Computed values

At the DFT (PBE) level, a (211) slab of fcc Au shows a work function φ of 5.09 eV. Measurements on Au (Fm-3m) find a work function of 5.1 eV (approximate).